Formula, Case, Functional, Remark, Total energy minus that of the AbA BaB stacking sequence [meV per unit cell], d_int (distance between the layers' facing atomic planes) [Å]
bilayer of H-MoSTe (Te-Mo-S from the bottom) on H-MoSTe (S-Mo-Te from the bottom) midway between AbA BaB and AbA CbC stacking, "sites lettered from the bottom, anions in capitals", rev-vdW-DF2, not checked against measurements; sensitive to the choice of valence shells, 41.12, 3.741
bilayer of H-WSTe (Te-W-S from the bottom) on H-WSTe (S-W-Te from the bottom) midway between AbA BaB and AbA CbC stacking, "sites lettered from the bottom, anions in capitals", rev-vdW-DF2, not checked against measurements; sensitive to the choice of valence shells, 42.94, 3.742
bilayer of H-WSeTe (Te-W-Se from the bottom) on H-WSeTe (Se-W-Te from the bottom) midway between AbA BaB and AbA CbC stacking, "sites lettered from the bottom, anions in capitals", r2SCAN+rVV10, not checked against measurements, 35.47, 3.819